Computed values

* Bi2Sb2S3Te3, neutral Te vacancy (6-fold site) in a sheet, 20-atom cell: PBEsol+D3(BJ) ionization potential 4.74 eV
* MnGe4Se5, (100) film, about 9 Å thick: SOGGA ionization potential 4.06 eV
* GaSb (P42/mnm), (001) surface, 8.7 Å film: vdW-DF-cx ionization potential 4.76 eV [lab value: GaSb (F-43m): ionisation energy 4.8 eV (photoemission threshold)]
* monoclinic In2 Te3 Zr1(010) (C2/m, monoclinic), 6.4 Å thick: r²SCAN ionization potential 4.53 eV
* tetragonal As1 S1 Sc1(100) (P4/nmm, tetragonal), 10.9 Å thick: r²SCAN ionization potential 5.09 eV
* tetragonal Ag2 Be1 I4(101) (I-42m, tetragonal), 11.2 Å thick: PBEsol ionization potential 5.99 eV
* tetragonal Ba1 In2 Te4(101) (P4/nbm, tetragonal), 13.6 Å thick: r2SCAN+D3(BJ)-ATM ionization potential 5.43 eV
* rhombohedral Pb3 S1 Sn2 Te4(11-20) (R3m, rhombohedral), 4.4 Å thick: LDA ionization potential 4.85 eV